With r2SCAN+rVV10+SOC, we obtain for a sheet of Pt5Se9Te (Cm) (2 layers) (remark: doubtful) a VBM depth below vacuum of 5.23 eV.